Calculations on a t-HfO₂(100)/cubic InAs(110) stack with r2SCAN+rVV10 with HSE06 band edges yield a valence offset (film less substrate) of -3.35 eV and a conduction offset (film less substrate) of 2.66 eV. Calculations on 3C-Ag(110)/trigonal AlPO₄(101̄0), fit 2 with r2SCAN+rVV10 yield a shortest distance across of 2.33 Å.